Simulation summary

[rev-vdW-DF2] freestanding monolayer 2H-WSe2 with CH2 at the Se site: thermodynamically stable charge state with the Fermi level at mid-gap = 0.00 e
[HSE06] free-standing 2H-WS2 monolayer with an Mn interstitial inside the layer: thermodynamically stable charge state with the Fermi level at mid-gap = 1 e, highest stable charge state = 1 e, minimum stable defect charge q_min = -1 e
[r²SCAN+rVV10] substrate-free 1L 2H-MoTe2 with one W adatom: thermodynamically stable charge state with the Fermi level at mid-gap = 0.00 e
[HSE06] S on Mo's site in free-standing monolayer 2H-MoS2: thermodynamically stable charge state with the Fermi level at mid-gap = 0.00 e, highest stable charge state = 1 e, minimum stable defect charge q_min = -1 e